Task: estimate the PBEsol ΔSCF on HSE06 geometries result for an As atom (bonded to 2 Ga at 2.40 to 2.42 Å and 1 Al at 2.68 Å; 0.0 Å from the defect's centre; 0.7 Å into the GaAs from the interface) at an As dangling bond (backed by two Ga and one Al) (charge -1; 0.7 Å into the GaAs from the interface) in a stack of As-terminated GaAs(001)/Al2O3 heterostructure (remark: atoms' shifts narrowly missed their lab check; one small model of the interface).
Answer: core-level As 3d binding-energy shift (relative to the mean line inside the GaAs without the defect) -1.01 eV, initial-state part of the As 3d shift (relative to the mean line inside the GaAs without the defect) -1.06 eV and final-state (screening) part of the As 3d shift (relative to the mean line inside the GaAs without the defect) 0.05 eV

Task: estimate the r2SCAN result for strontium- and silicon-codoped wurtzite GaN, with 8.33% and 8.33% of cation sites occupied, respectively (σ = 0, Ga40Sr4Si4N48 SQS (one configuration), homogeneous P reversal, wurtzite → h-BN-like → inverted wurtzite) (remark: not checked against measurements).
Answer: switching barrier 465.3 meV per formula unit, energy of the reversed state relative to the start, with the dopants left in place -1.0 meV per formula unit and spontaneous polarization (half the charge switched along c) 130.5 μC/cm²

Q: What does RPBE give for a Pd adatom on Rh(111) (remark: the same calculation in r2SCAN+rVV10 missed its lab check on metal adatoms)?
A: The adsorption energy from the free atom (negative if bound) is -2.685 eV.

Task: estimate the PBEsol on r2SCAN+rVV10 geometries result for anatase TiO2 with 4 V for Ti and 1 Ti vacancy in 16 formula units (lowest arrangement found, stress-free, space group C2, the ideal anatase cell's axes a ≤ b) (remark: not checked against measurements).
Answer: mean Born effective charge of Ti along a 6.44 e, mean Born effective charge of Ti along b 6.44 e, mean Born effective charge of Ti along c 5.74 e, mean Born effective charge of V along a 6.19 e, mean Born effective charge of V along b 6.19 e and mean Born effective charge of V along c 5.31 e

Q: What does ωB97M-V/SMD//B3LYP-D4 give for the reaction SiH3-OH + H2O (Si–O cleavage, aq) (+3 explicit H2O, pure H2O, associative) (remark: this method missed its lab check)?
A: The Gibbs energy barrier at 25 °C (largest rise from the reactants or any minimum reached first) is 94.6 kJ/mol and the log10 of the Eyring rate per bond in s⁻¹ (25 °C, in pure water) is -3.8.

Task: estimate the r2SCAN with HSE06 band edges result for W on Mg's site in MgAl2O4 spinel (Fd-3m) (remark: spin-orbit coupling matters here, and is left out; less sure for a partly filled d or f shell; an unsure finite-size correction; the host's gap may be too narrow).
Answer: transition level above valence band (+4/+3) 1.81 eV, transition level below conduction band (+4/+3) 5.37 eV, transition level above valence band (+3/+2) 2.33 eV and transition level below conduction band (+3/+2) 4.85 eV

Task: estimate the RPBE on r2SCAN geometries result for the recoil ejection of HBr from the surface of monoclinic HfO2(-111), initially bare, with 6.9 HBr per nm² added (outward-normal kick to the whole HBr, not covalently bound to the surface, Br topmost, 1.31 nm² surface cell at 0 K) (remark: not checked against measurements).
Answer: frozen-atom removal energy (to take neutral HBr far away with every atom frozen) 0.13 eV

Task: estimate the HSE06 on r2SCAN geometries result for an In atom (with a share of the trapped electrons; neighbours O at 2.13, 2.16 and 2.18 Å; nearest metal Zn at 2.53 Å; 2.2 Å from the defect) at an O vacancy holding one H (charge -1; as H on metal; the missing O was bonded to 2 In and 2 Zn; nearest metals Zn at 2.1 Å, In at 2.2 Å, In at 2.3 Å, Zn at 2.8 Å and Zn at 3.0 Å) in amorphous indium zinc oxide with an atomic In:Zn ratio of 1:3 (remark: such values missed their lab check, which had only other elements; a learned potential made the glass; it may ionize in a larger cell; metals trap two of the electrons, and in HSE06 such forms are almost never as stable as charge +1).
Answer: quadrupole coupling C_Q of ¹¹⁵In -422 MHz and field-gradient asymmetry η 0.41